First-principles data

formula; space group; system; functional; result
SbBN₂; #59; at p = 4.5 GPa; MS2; mean density of states in a window of roughly ±0.2 eV centred on EF 0.255 states/eV per atom
PtCoSi₂; #26; -; PBEsol; cell volume per atom 13.1 A^3/atom